[DD-PBE0 on HSE06 geometries] 4H-SiC, oxygen interstitial defect, 4H polytype, charge -1, spin 1/2, about Cs symmetry, nucleus: C with 4 Si at 1.82 to 1.88 Å, 1.88 Å from the atom with the most spin (remark: this charge is never the stable one; probably depends on the cell's size; rough, as it's sensitive to the k-mesh): isotropic ¹³C hyperfine coupling constant = 24.5 MHz, b(¹³C) (where A∥ = a + 2b) = 1.80 MHz
[HSE06] oxygen vacancy in amorphous indium–zinc oxide (In:Zn atomic ratio 1:3), 153-atom sample no. 3, Fermi level at the conduction band minimum, against ½O2 (remark: a learned potential made the glass; not checked against measurements; the highest saddle's energy is only estimated): sum of the lowest formation energy and the long-range migration barrier, charge +2 = 3.30 eV
[LAK on r2SCAN geometries] InGaZnO4 with an amorphous structure, In atom (bonded to 5 O; 2.96 Å from the defect) at interstitial H (charge -1; as H on metal; nearest metals Zn at 1.7 Å, Zn at 1.7 Å, Ga at 2.2 Å, In at 2.8 Å and In at 3.0 Å) (remark: such values missed their lab check, which had only other elements; a learned potential made the glass; usually not the lowest form at this charge): C_Q(¹¹⁵In) = 170 MHz
[r2SCAN-D4//ωB97X-D3(BJ)] gas-phase reaction Ru(chd)(CO)2 + Si(NH2)(OSiH3)3 → RuH(NHSi(OSiH3)3)(chd)(CO)2, second reactant: a molecular model of an amino group on oxide; surface modeled: silicon oxynitride; chd: 1,3-cyclohexadiene (remark: not checked against measurements): enthalpy of the singlet transition state relative to the separated reactants at 298 K = 58.5 kJ/mol
[harmonic transition-state theory on rev-vdW-DF2] formation of Ir* and F* from IrF* on the Ir(111) surface with O preadsorbed at an areal density of 7.8 nm⁻², 1.03 nm² cell (remark: this method missed its lab check on clean surfaces' barriers; the barrier may be too high, as the path starts above the reactants' lowest state): decadic logarithm of the forward rate coefficient in s⁻¹ at 200 °C = 2.5, decadic logarithm of the forward rate coefficient in s⁻¹ at 300 °C = 4.2, decadic logarithm of the forward rate coefficient in s⁻¹ at 400 °C = 5.4, log10 of the reverse rate coefficient in s⁻¹ per surface site at 300 °C, for unit coverages of the reacting species = 6.0
[r2SCAN+rVV10] CF2 adsorbed on a free monolayer of MoS2, coverage 0.72 per nm², intact: minimum nonbonded C(ads)···S(surf) distance = 3.00 Å, maximum change in C–F bond length upon adsorption = 0.002 Å
[PBEsol on r2SCAN geometries] AlNi (Pm-3m), titanium replacing nickel (remark: not checked against measurements): solution energy of Ti relative to bulk Ti and bulk Ni = 1.94 eV
[dielectric-dependent range-separated hybrid r2SCAN] Cr substituting for Hf in free-standing monolayer 1T-HfS2 (remark: depends on the cell's size; one charge is never the lowest in HSE06 (negative U); such values missed their lab check): (+/0) charge transition level above the VBM = 0.57 eV, (+/0) charge transition level below the CBM = 2.49 eV, vacuum-aligned ε(+1/0) = -6.93 eV